Computed values

When Li2CaSiO4 (space group I-42m) is calculated with an optimally tuned hybrid (PBE-based), the calculated band gap indirectness (E_dir − E_g) from the optimally tuned hybrid is 0.49 eV, the optimally tuned α_SR is 34.4 % and the spread of the Wannier function used for tuning is 1.01 Å².
We ran DFT (PBE) on lanthanum orthotantalate (LaTaO4) (space group C2/c) and found that its magnetic moment is 0.0 μB/atom.
We ran r2SCAN meta-GGA on Mn5PtGa3 (space group C2/m) and found that its volume is 15 Å3/atom.
When dolomite-type barium titanium borate is calculated with r2SCAN+rVV10, the shear modulus μ is 49 GPa and the Young's modulus (Y) is 129 GPa.